We ran r²SCAN on IrHfLiGe (No. 216) and found that its calculated band gap Eg is 1.46 eV.
When rutile MoO2 (P42/mnm) (+1.5% biaxial strain in the (110) plane, other dimensions held) is calculated with GGA-PBEsol, the DOS near EF (about ±0.2 eV) is 0.409 states/eV per atom, the near-EF spin polarization is 42.73 %, the maximum local spin moment is 1.311 Bohr magnetons, the strain energy is 9.116 meV atom⁻¹ and the mean biaxial stress (tension positive) is 8.830 GPa.
We ran rev-vdW-DF2 on MoTiSnS6 (P3m1) and found that its atomic volume is 19.7 Å3/atom.
When Ni6RhCr (No. 69) is calculated with GGA-PBEsol, the net spin moment is 0.00 μB per atom.
When AlNiCo2 (No. 225) (-1.6% uniaxial strain parallel to [111]) is calculated with GGA-PBEsol, the orbital contribution to the magnetic moment of the most magnetic element is 0.032 Bohr magnetons, the strain energy is 3.799 meV atom⁻¹ and the longitudinal stress in uniaxial tension (+) or compression (−) is -6.840 GPa.
We ran MACE-MPA-0 (machine-learned potential) on Ta4W3Ru (Pmmm) and found that its atomic volume is 16.8 Å3/atom.
We ran PET-MAD-S 1.6 (machine-learned potential) on IrCu3 (C2/m) and found that its atomic volume is 12.3 Å3/atom.
We ran HSE06+D3(BJ) on alpha-tetrathiafulvalene (C6H4S4) (ε_biax = +1.5% in the (001) plane) (remark: doubtful) and found that its electron effective mass is 1.41 m_0.
We ran BEEF-vdW on SnCuPd2 (No. 225) and found that its enthalpy of formation is -0.39 eV per atom.
We ran GGA-PBEsol on CoFe6Mn (No. 123) (+0.75% uniaxial strain parallel to [001]) and found that its atomic volume is 10.9 Å3/atom.
We ran HSE on CaSrNI (No. 187) (ordering with P3m1 symmetry, 0% of pairs unlike) and found that its ΔE vs. P63mc order is 0.795 meV atom⁻¹.
We ran OFR2 on NiSrSe3 (No. 186) and found that its DOS near EF (about ±0.2 eV) is 0.734 states/eV per atom.